compound & symmetry & system & method & directionally averaged tensile surface stress [N/m] \\
\hline
TaCo4Ga3 & I4/mmm & (001) surface, ending in half a plane of Ga over 2 Co & DFT (r2SCAN) & 1.0 \\
(100) pyrite-type magnesium ditelluride surface & - & terminated by Te over Mg & r²SCAN+rVV10 & 0.8 \\
Hf5Si3N & P63/mcm & (10-10) surface, ending in Si over Hf & DFT (r2SCAN) & 3.2 \\
Heusler Ni2MnSb & Fm-3m & (100) surface, ending in half a plane of MnSb over 2 Ni & DFT (r2SCAN) & 0.5 \\
(10-14) Sc2AsSe surface & #166 & terminated by Sc2AsSe over Sc2AsSe & DFT (r2SCAN) & 1.8 \\
(100) C15 YFe2 surface & - & terminated by a half-occupied layer of Fe over Y & DFT (r2SCAN) & 1.4 \\
NdNi2In & Pmma & (001) surface, ending in In over Nd & DFT (r2SCAN) & 0.6 \\
Fe2Al & P-3m1 & (10-10) surface, ending in half a plane of Al over Fe & DFT (r2SCAN) & 2.4 \\
(10-10) Nb10Si6C surface & #162 & terminated by 2 Si over 2 Nb & DFT (r2SCAN) & 4.3 \\
(010) YCoSi2 surface & #63 & terminated by Si over Y & DFT (r2SCAN) & -0.1 \\
(101) Ba7SnBi2O2 surface & #139 & terminated by a half-occupied layer of Ba over BaO & r²SCAN+rVV10 & 0.4 \\
(021) YPdSi surface & #59 & terminated by Y4Pd2Si2 over Pd & DFT (r2SCAN) & 1.3 \\